Computed values

With r²SCAN + spin-orbit coupling, we obtain for C6H10Cl6N4Sn (space group P2_1/c, No. 14) a band gap Eg including spin-orbit coupling (r2SCAN) of 3.16 eV.